Calculated properties

rev-vdW-DF2 gives the band of the umbrella of SiH3 bonded to Si (one mode per cell) at the reacting site before the step SiH3* → SiH* + H2(g) (at two bonded surface atoms (Si-SiH3 and Si-H)) on otherwise H-passivated (110) surface of Si (simulation cell of 1.3 nm²) (remark: not checked against measurements) an IR intensity per cell with the field normal to the surface of 96 km/mol. PBEsol predicts that the band of the skeletal bend at CH bonded to two C and Ru (mixed with the bend of CH bonded to two C and Ru; skeletal bend at Ru bonded to five C and two O; the higher in wavenumber of 2 such; one mode per cell) at the reacting site after the step O-H* + RuCp2 → O-Ru(C5H5)* + CpH on (101) surface of α-cristobalite SiO2 with 4.9 Q³ silanols/nm² (simulation cell of 1.6 nm²) (remark: not checked against measurements; the product may have lower forms; rough, from few k-points) has a per-cell infrared absorption intensity summed over x and y in the surface plane of 14 km/mol. r2SCAN+rVV10 gives the band of the in-plane vibration of H bonded to three Mo (mixed with the up-and-down vibration of H bonded to three Mo; 2 modes per cell) at the reacting site after the step EtSH → SEt* + H* (EtSH dissociates at a bond to H) on bare Mo(110) (1.1 nm² cell) (remark: not checked against measurements; the product may have lower forms) an IR intensity per cell with the field normal to the surface of 0.2 km/mol. PBEsol gives the band of the bend of OH bonded to two Hf (the higher in wavenumber of 2 such; 4 modes per cell) on aminated monoclinic HfO2(001), with 3.8 bridging NH2 and 3.8 bridging OH per nm² (simulation cell of 1.1 nm²) (remark: not checked against measurements; rough, from few k-points) a per-cell infrared absorption intensity summed over x and y in the surface plane of 500 km/mol. PBEsol gives the band of the skeletal bend at Ge bonded to three Ge and N (mixed with the torsion of CH3 bonded to N; motion of the slab's own bonds; one mode per cell) at the reacting site after the step Ge-H* + SiMe3(NMe2) → Ge-NMe2* + SiHMe3 on (2×1)-reconstructed Ge(100) surface with each dimer atom capped by a single H (simulation cell of 1.3 nm²) (remark: not checked against measurements; the product may have lower forms; rough, from few k-points) a per-cell infrared absorption intensity summed over x and y in the surface plane of 31 km/mol. r2SCAN+rVV10 gives the band of the rock of NH3 bonded to Al (6 modes per cell) on NH2/NH3-terminated AlN(0001) (3:1 ratio, all surface Al atoms capped) (simulation cell of 1.0 nm²) (remark: not checked against measurements; the slab has an unscreened polarization field) an IR intensity per cell with the field normal to the surface of 6.8 km/mol. r2SCAN+rVV10 gives the band of the bend of OH bonded to two Al (the higher in wavenumber of 2 such; 4 modes per cell) at the reacting site before the step O-H* + Hf(OMe)4 → O-Hf(OMe)3* + MeOH on hydroxylated α-Al2O3(0001), with 15.3 bridging OH per nm² (1.4 nm² cell) (remark: not checked against measurements) an IR intensity per cell with the field normal to the surface of 36 km/mol. PBEsol predicts that the band of the O-H stretch of OH bonded to Si (4 modes per cell) on Si0.5Ge0.5(100), with OH on each dimer's Si and H on its Ge, on alternate sides of the row (simulation cell of 1.2 nm²) (remark: not checked against measurements; one random arrangement of the alloy; rough, from few k-points) has a per-cell infrared absorption intensity summed over x and y in the surface plane of 260 km/mol.